| compound | space group | case | theory | remark | result |
|---|---|---|---|---|---|
| NaCl-type SnSe | - | (001) facet, 14.9 Å thick film | PW91 | doubtful: it includes the strain energy of another functional's geometry | surface energy 0.17 J/m² |
| HInO2 | Pmn21 | (100) surface, 9.8 Å film | LDA | doubtful | shortest distance between two atoms 1.106 Å |